- WSi₂, (001)-oriented film, about 12 Å thick: GGA-PBE electron work function 4.5 eV
- NaLiSb₂Se₄(010) surface [Cm], 8.6 Å film: LDA (remark: doubtful: it includes the strain energy of another functional's geometry) surface energy σ 0.4 J m⁻²
- ordered Sn₀.₂₅Ge₀.₆₂₅Si₀.₁₂₅ [R3m], Ge_Sn× defect (next to 4 Ge), 32-atom cell: GGA-PBEsol mean outward relaxation of the nearest neighbours around the defect -0.118 angstrom, max. displacement of host atoms 0.130 angstrom
- YSc₂AlN₄ [I4̄m2]: RPBE (remark: doubtful: it includes the strain energy of another functional's geometry) heat of formation -1.5 eV atom⁻¹
- In(101̄1) surface [R3̄m], 5.8 Å film: GGA-PBE surface energy σ 0.3 J m⁻²; vs measured: In (I4/mmm): mean surface energy 0.63 J/m² (generally measured just below the melting point)
- SnMoSe₄ [P2₁/m]: revPBE (remark: doubtful: it includes the strain energy of another functional's geometry) heat of formation -0.3 eV atom⁻¹
- MoSeS [P-3m1], neutral Mo vacancy (next to 6 Se), 36-atom cell: LDA (remark: doubtful) total magnetic moment per cell 0.272 μB, largest atomic spin magnetic moment 0.045 μB
- In₂AsBi [P4mm], freestanding sheet, 1 layer: rev-vdW-DF2 (remark: doubtful) electron work function 4.3 eV
- Ru4Cu3Al3 [C2/m]: r²SCAN heat of formation -0.2 eV atom⁻¹
- rock-salt ZrN [Fm3̄m], B_N defect, 1 in 27: GGA-PBEsol density of electronic states g(E) within roughly 0.4 eV on either side of the Fermi level 0.296 states/eV per atom
- In4AlGaAs6 [Cm]: r²SCAN calculated energy gap 0.5 eV
- Mg₂SnSiN₄(100) surface [I4̄], 9.4 Å film: GGA-PBE E_vac − E_VBM 4.9 eV
- TaNb₃AsP₃ [Cm], P_Nb× defect (site 1 of 3), 24-atom cell, from the pure elements: optB88-vdW (remark: doubtful: it includes the strain energy of another functional's geometry) formation energy 4.0 eV
- AgPtNi₂Cd₃Sn₃ [Pm]: MACE-MPA-0 (machine-learned potential) polycrystalline transverse sound velocity 1.650 km/s, Debye characteristic temperature from elastic data 203.5 K
- PbSeO3 [P21/m]: rVV10 mean layer spacing 4.201 angstrom
- SnS₂, Se_S defect in a sheet, 1 in 24: GGA-PBEsol CBM depth below vacuum 5.2 eV